{"formula": "Ba2SrZr2SnO9", "sg": "P3m1, #156", "case": "under biaxial strain of -2% in the (0001) plane", "xc": "PBE", "volume [Å³ per atom]": 14.4}
{"formula": "HfNiGeSi", "sg": "Pm, #6", "case": "under biaxial strain of -1.2% in the (001) plane", "xc": "PET-OMat-S (machine-learned potential)", "volume [Å³ per atom]": 15.5}
{"formula": "NaScZr2O6", "sg": "P4/mmm", "xc": "MACE-MPA-0 (machine-learned potential)", "remark": "without LO-TO splitting", "highest zone-center phonon [cm⁻¹]": 826}
{"formula": "ordered WS0.75Se1.25", "sg": "Pm, #6", "case": "under +1.2% shear between [010] and [001]", "xc": "GW (G0W0@PBE)", "theoretical smallest direct gap [eV]": 1.496}